First-principles data

Q: What does HSE06 ΔSCF on r2SCAN+rVV10 geometries give for an O atom (bonded to C and Si of the surface) of reacted atomic O (turned into CH3O (with CH3 from the slab, on Si)) on amorphous SiO2 with 2.1 OSiMe3 and 2.1 OH per nm² (coverage 0.69 per nm²) (remark: its lab check passed, but had no case like this; one small patch, and a learned potential made the glass; the surface is metastable, as it has a lower form; other products may be lower)?
A: The O 1s core-level binding energy (CLBE, from the surface's pre-adsorption vacuum level, aligned to one measured peak) is 536.93 eV and the O 1s binding energy shift relative to the substrate peak is -0.62 eV.

Task: estimate the HSE06 ΔSCF on r2SCAN+rVV10 geometries result for a surface O atom (bonded to H and 2 Hf; 0.5 Å below the adsorbate-free surface's top heavy atom) beside reacted EtSH (split into C2H5S (on Hf) and H (on O)) on bare a-HfO2 (coverage 0.84 per nm²) (remark: its lab check passed, but had no case like this; one small patch, and a learned potential made the glass; other products may be lower).
Answer: O 1s core-level binding energy (CLBE, from the surface's pre-adsorption vacuum level, aligned to one measured peak) 536.97 eV and O 1s binding energy shift relative to the substrate peak 1.35 eV